Calculations on trigonal Cd2ZnS2Se in #156 with HSE06 yield a calculated minimum vertical band gap of 2.068 eV.

Calculations on rhombohedral ZnHg7Se3Te5 in #160 (biaxially strained by +2.25% in the (0001) plane) with Stillinger-Weber (force field) yield a cell volume per atom of 31.6 A^3/atom.

With HSE06, we obtain for tetragonal SnTiBa2O6 in #123 (biaxially strained by +0.5% in the (001) plane) a calculated minimum vertical band gap of 3.412 eV.

Calculations on monoclinic NiPt2CoSi4 in #6 (under an applied pressure of 6 GPa) with MS2 yield an electronic DOS in a window of about ±0.2 eV centered on the Fermi energy of 0.275 states/eV per atom.